compound  system  theory  vertical displacement of CuCl at 129.41 fs [angstrom]  vertical displacement of CuCl at 154.88 fs [angstrom]  vertical displacement of CuCl at 179.69 fs [angstrom]  vertical displacement of CuCl at 212.71 fs [angstrom]  vertical displacement of CuCl at 257.17 fs [angstrom]
initially bare Cu(100), then modified (added Cl: 7.9 per nm²)  recoil ejection of CuCl from the surface, kick along the outward normal to the group CuCl as a whole with ligands that it shared with its neighbours, which has 8 Cu-Cu, 1 Cu-Cl and 3 Cl-Cu bonds to the surface and whose Cu lies 1.66 Å below the highest atom, 1.01 nm² cell at 0 K, one trajectory after a recoil of 6.533 eV  r2SCAN molecular dynamics  3.55  4.06  4.51  5.00  5.54